Computed values

r2SCAN+rVV10 run on half-monolayer (2×1) phase of O in triply coordinated sites on Mo(110), O atom (in ClMoO2; bonded to Mo, and to Mo of the surface) of the adsorbed product of the step MoO2Cl2 → MoO2Cl* + Cl*, adsorbed at an areal density of 0.89/nm² (remark: the product may have lower forms) finished: bond length O-Mo = 1.75 Å, bond length O-Mo (to the surface) = 2.18 Å, height above the adsorbate-free surface's top heavy atom = 1.1 Å
HSE06 at r2SCAN's lattice run on bixbyite indium(III) oxide (space group Ia-3), O-Mo pair (O_i–Mo_In), q = 0, point group C1 finished: bond length O-Mo (at the defect) = 1.792 Å
r2SCAN+rVV10 run on fluorinated bixbyite Y2O3(111) slab with 3.1 bridge-site F atoms per nm² of surface, O atom (in ClMoO2; bonded to Mo, and to Y of the surface) of reacted MoO2Cl2 (split into ClMoO2 (on O and Y) and Cl (on Y)), adsorbed at an areal density of 0.52/nm² (remark: other products may be lower) finished: bond length O-Mo = 1.72 Å, bond length O-Y (to the surface) = 2.55 Å, height above the adsorbate-free surface's top heavy atom = 1.4 Å